Computed values

r²SCAN gives Na5TlS4 (space group P21/m) a mean Bader charge (Na) of 0.85 e, a mean Bader charge (Tl) of 0.85 e and a mean Bader charge (S) of -1.27 e.
r²SCAN predicts that CsGa3(SeO3)2F6 (space group P63mc) has a mean Bader charge (Cs) of 0.94 e, a mean Bader charge (Ga) of 2.16 e, a mean Bader charge (Se) of 2.15 e, a mean Bader charge (O) of -1.17 e and a mean Bader charge (F) of -0.78 e.
r²SCAN predicts that tetragonal Mn5Co (space group P4/mmm, #123) has a mean Bader charge (Mn) of 0.11 e and a mean Bader charge (Co) of -0.54 e.
r²SCAN gives tetragonal Nb5RuIr4 (space group P4/mmm, #123) a mean Bader charge (Nb) of 1.19 e, a mean Bader charge (Ru) of -1.03 e and a mean Bader charge (Ir) of -1.23 e.
r²SCAN gives tetragonal ordered SrMg0.5Zn1.5Al2 (space group P-4m2, #115) a mean Bader charge (Sr) of 1.33 e, a mean Bader charge (Mg) of 1.40 e, a mean Bader charge (Zn) of -1.26 e and a mean Bader charge (Al) of -0.07 e.
r²SCAN gives monoclinic Pd8ZnSi2 (space group C2/m, #12) a mean Bader charge (Pd) of -0.32 e, a mean Bader charge (Zn) of 0.45 e and a mean Bader charge (Si) of 1.04 e.
r2SCAN+rVV10 gives Sr(ClO2)2 (space group Ccce) a mean Bader charge (Sr) of 1.68 e, a mean Bader charge (Cl) of 1.01 e and a mean Bader charge (O) of -0.92 e.
r²SCAN gives monoclinic Cu5Ge2Se7 (space group C2, #5) a mean Bader charge (Cu) of 0.45 e, a mean Bader charge (Ge) of 0.93 e and a mean Bader charge (Se) of -0.58 e.
r²SCAN gives Sn2GeAsP2 (space group Fmm2) a mean Bader charge (Sn) of 0.89 e, a mean Bader charge (Ge) of 0.45 e, a mean Bader charge (As) of -0.54 e and a mean Bader charge (P) of -0.84 e.
r²SCAN gives rhombohedral Ti2NbC (space group R-3m, #166) a mean Bader charge (Ti) of 1.39 e, a mean Bader charge (Nb) of -0.76 e and a mean Bader charge (C) of -2.01 e.
r²SCAN predicts that BaLaZn4 (space group P6/mmm) has a mean Bader charge (Ba) of 1.22 e, a mean Bader charge (La) of 1.28 e and a mean Bader charge (Zn) of -0.62 e.
r2SCAN+U gives monoclinic Cd2PtPuO6 (space group C2/m, #12) a mean Bader charge (Cd) of 1.33 e, a mean Bader charge (Pt) of 1.12 e, a mean Bader charge (Pu) of 2.58 e and a mean Bader charge (O) of -1.06 e.
r²SCAN gives rhombohedral Pb4ScTa3O13 (space group R3m, #160) a mean Bader charge (Pb) of 1.40 e, a mean Bader charge (Sc) of 2.15 e, a mean Bader charge (Ta) of 3.04 e and a mean Bader charge (O) of -1.30 e.
r²SCAN predicts that orthorhombic Sc3ZrCo2 (space group Pmc2_1, #26) has a mean Bader charge (Sc) of 1.28 e, a mean Bader charge (Zr) of 0.99 e and a mean Bader charge (Co) of -2.42 e.
r²SCAN predicts that Ni5AuAl6 (space group Cmmm) has a mean Bader charge (Ni) of -1.71 e, a mean Bader charge (Au) of -2.46 e and a mean Bader charge (Al) of 1.83 e.
r²SCAN gives YC2 (space group C2/m) a mean Bader charge (Y) of 1.85 e and a mean Bader charge (C) of -0.92 e.
r2SCAN+rVV10 gives orthorhombic RbLiUSe3 (space group Cmcm, #63) a mean Bader charge (Rb) of 0.82 e, a mean Bader charge (Li) of 0.87 e, a mean Bader charge (U) of 1.99 e and a mean Bader charge (Se) of -1.22 e.
r2SCAN+U gives rhombohedral PaPu6O12 (space group R-3, #148) a mean Bader charge (Pa) of 2.90 e, a mean Bader charge (Pu) of 2.18 e and a mean Bader charge (O) of -1.33 e.
r²SCAN predicts that Y6CrSi2S14 (space group P1) has a mean Bader charge (Y) of 2.05 e, a mean Bader charge (Cr) of 1.20 e, a mean Bader charge (Si) of 2.72 e and a mean Bader charge (S) of -1.35 e.
r2SCAN+rVV10 gives monoclinic C6H10Cl4CuN8 (space group P2_1/c, #14) a mean Bader charge (Cu) of 1.08 e, a mean Bader charge (C) of 0.52 e, a mean Bader charge (N) of -0.45 e, a mean Bader charge (H) of 0.13 e and a mean Bader charge (Cl) of -0.46 e.
r2SCAN+rVV10 gives monoclinic AgAl5Po8 (space group C2, #5) a mean Bader charge (Ag) of 0.02 e, a mean Bader charge (Al) of 1.72 e and a mean Bader charge (Po) of -1.08 e.
r2SCAN+rVV10 predicts that monoclinic SrAcAlS4 (space group P2_1/m, #11) has a mean Bader charge (Sr) of 1.59 e, a mean Bader charge (Al) of 2.35 e, a mean Bader charge (Ac) of 2.08 e and a mean Bader charge (S) of -1.50 e.
r²SCAN gives La5YAu6 (space group Immm) a mean Bader charge (La) of 1.48 e, a mean Bader charge (Y) of 1.76 e and a mean Bader charge (Au) of -1.52 e.
r²SCAN gives trigonal Sr6Sn2N (space group P-3m1, #164) a mean Bader charge (Sr) of 1.24 e, a mean Bader charge (Sn) of -2.51 e and a mean Bader charge (N) of -2.01 e.